DFT results

At the r²SCAN with HSE06 band edges level, As vacancy in RhSbAs (P21/c) shows a (0/−) acceptor level above the valence band of 0.01 eV and a (0/−) acceptor level below the conduction band of 0.58 eV.